## Cd2Mg2SSeTe2 [No. 25]
DFT-r2SCAN results
remark: doubtful
orientationally averaged effective hole mass (harmonic average): 0.372 m0

## Rb5Cl3Br2 [No. 71], biaxially strained by +1% in the (001) plane
optB88-vdW results
remark: doubtful
orientationally averaged effective hole mass (harmonic average): 1.984 m0

## ZrZnI6 [No. 146]
PBE+D3(BJ) results
orientationally averaged effective hole mass (harmonic average): 0.654 m0

## GeSiN2 [No. 156]
PBE+D3(BJ) results
orientationally averaged effective hole mass (harmonic average): 0.526 m0